Calculated properties

Calculations on a two-dimensional crystal of GaInS2 with LDA (remark: doubtful: it includes the strain energy of another functional's geometry) yield an enthalpy of mixing from the two-dimensional end members GaS and InS of the same structure type of 12.66 meV per atom.